Simulation summary

orthorhombic RbCuUS₃ (#63) / r2SCAN / electric field gradient asymmetry η at the rubidium nucleus 0.98 / electric field gradient V_zz at Cu -0.67 ×10²¹ V/m² / electric field gradient asymmetry η at the copper nucleus 0.51
LiMgIrCl6 (P-31c) / r2SCAN / electric field gradient V_zz at Ir -0.55 ×10²¹ V/m² / electric field gradient asymmetry η at the iridium nucleus 0.00 / abs(C_Q) for Ir 10.9 MHz / Ir NQR frequency ν_NQR (highest line) 5.44 MHz
trigonal Ba₃MgSi₂O₈ (#147), temp. 300 K / r2SCAN / frequency at which the normalised accumulated lattice thermal conductivity reaches 50% 96 cm⁻¹
La3AgC (C2/m) / r2SCAN / d_NN(La–C) 2.59 Å / shortest Ag–Ag distance 2.89 Å
AlB2-type CrB₂ / r2SCAN+SOC / orbital moment μ_L of Cr with magnetisation parallel to [120] -0.018 μ_B / Cr orbital magnetic moment (spin quantization axis along a) -0.014 μ_B
erlichmanite (OsS₂), using the r²SCAN-relaxed structure / G0W0@r2SCAN, plus r2SCAN's shift by spin-orbit coupling / calculated E_g (direct) 0.58 eV
monoclinic Ba₂GeAs₂ (#14) / r2SCAN+SOC (remark: The undoped crystal's own electrons and holes change the coefficient by 10 μV/K or more up to 10¹⁸ per cm³ at 600 K and up to 10¹⁹ at 900 K, and the second set's often at heavier doping and lower temperature too. Those values, of which some even have their sign reversed, hang on the gap, and on giving electrons and holes the same relaxation time. r2SCAN usually makes a gap too narrow. HSE06 gives these bands a gap of 0.91 eV) / thermoelectric power of the undoped crystal at 300 K -302 μV K⁻¹
orthorhombic Hf₂Pt₂CuZn (#72) / r2SCAN / electric field gradient V_zz at Hf 10.7 ×10²¹ V/m² / electric field gradient asymmetry η at the hafnium nucleus 0.01 / abs(C_Q) for Hf 874 MHz / Hf NQR frequency ν_NQR (highest line) 187 MHz / electric field gradient V_zz at Pt -18.4 ×10²¹ V/m² / electric field gradient asymmetry η at the platinum nucleus 0.11
orthorhombic Y₂CoP (#38) / r2SCAN+SOC / orbital moment per Co atom (M ∥ c) 0.069 μ_B
RhSbSe (P213) / GW (G0W0@r2SCAN) / calculated E_g 1.1 eV
hexagonal Ga₂P₃O₉F₃ (#176), temp. 300 K / r2SCAN / frequency at which the normalised accumulated lattice thermal conductivity reaches 90% 214 cm⁻¹
orthorhombic V₂Co₃Ru (#65) / r2SCAN+SOC / magnetocrystalline anisotropy constant 0.39 MJ/m³ / magnetic anisotropy ΔE 0.057 meV per magnetic atom
tetragonal V₄MnIr₅ (#123) / r2SCAN / maximum ρλ over the transport axes 14.4 ×10⁻¹⁶ Ω m² / transport spin polarization 10 %
triclinic V₃TeBr₄Cl₃ (#1) / HSE06 / calculated E_g 1.9 eV
rutile SnO₂, Ti interstitial (Tiᵢ), under the most favorable growth conditions for the defect / r2SCAN with HSE06 band edges (remark: further charges may be stable) / formation energy with the Fermi level at midgap -0.20 eV
cubic Sr₆TiO₈ (#225), holes / HSE06+SOC / S (600 K, doping 1e+18 cm⁻³) 817 μV K⁻¹ / S (600 K, doping 1e+19 cm⁻³) 618 μV K⁻¹ / S (600 K, doping 1e+20 cm⁻³) 420 μV K⁻¹ / S (600 K, doping 1e+21 cm⁻³) 223 μV K⁻¹